Calculated properties

V3Ga2 (P4/mbm) was studied in DFT-PBEsol (remark: without LO-TO splitting), where its highest-frequency Γ mode without LO–TO splitting equals 372 cm⁻¹.
Within MACE-MPA-0 (machine-learned potential), Nb3AsP2 (Fdd2) (remark: without LO-TO splitting) is found to have a highest-frequency Γ mode without LO–TO splitting of 296 cm⁻¹.
Within DFT-PBEsol, Pd8InGa2 (Immm) (remark: without LO-TO splitting) is found to have a highest-frequency Γ mode without LO–TO splitting of 229 cm⁻¹.
Within DFT-PBEsol, Sc3Mo4 (I4/mmm) (remark: without LO-TO splitting) is found to have a highest-frequency Γ mode without LO–TO splitting of 276 cm⁻¹.
Within PET-OMAD-S (machine-learned potential), Sc4Zr (I4/m) (remark: without LO-TO splitting) is found to have a highest-frequency Γ mode without LO–TO splitting of 203 cm⁻¹.
Within rev-vdW-DF2, Sn3Te2S2 (C2/m) (remark: without LO-TO splitting) is found to have a highest-frequency Γ mode without LO–TO splitting of 230 cm⁻¹.
Cs3H2F (I4/mmm) was studied in PET-MAD-S 1.6 (machine-learned potential) (remark: without LO-TO splitting), where its highest-frequency Γ mode without LO–TO splitting equals 600 cm⁻¹.
Within PET-OMat-S (machine-learned potential), Ba2AgAuAs2 (P-6m2) (remark: without LO-TO splitting) is found to have a highest-frequency Γ mode without LO–TO splitting of 149 cm⁻¹.
Au7Ag5 (C2/m) was studied in EAM (force field) (remark: without LO-TO splitting), where its highest-frequency Γ mode without LO–TO splitting equals 166 cm⁻¹.
Within EAM (force field), FePd5Cu6 (Immm) (remark: without LO-TO splitting) is found to have a highest-frequency Γ mode without LO–TO splitting of 243 cm⁻¹.
Within DFT-PBEsol, IrNi5 (Cm) (remark: without LO-TO splitting) is found to have a highest-frequency Γ mode without LO–TO splitting of 293 cm⁻¹.
Within DFT-PBEsol, HgAs2 (P-3m1) (remark: without LO-TO splitting) is found to have a highest-frequency Γ mode without LO–TO splitting of 231 cm⁻¹.
Within DFT-PBEsol, Li2TeF6 (P-31m) (remark: without LO-TO splitting) is found to have a highest-frequency Γ mode without LO–TO splitting of 511 cm⁻¹.
Within SevenNet-l3i5 (machine-learned potential), RhNi5Cu6 (P2/m) (remark: without LO-TO splitting) is found to have a highest-frequency Γ mode without LO–TO splitting of 263 cm⁻¹.
W3Mo2Ni (Amm2) was studied in EAM (force field) (remark: without LO-TO splitting), where its highest-frequency Γ mode without LO–TO splitting equals 252 cm⁻¹.
Within DFT-PBEsol, ordered Hf0.5Zr0.5TiAs (I4mm) (remark: without LO-TO splitting) is found to have a highest-frequency Γ mode without LO–TO splitting of 359 cm⁻¹.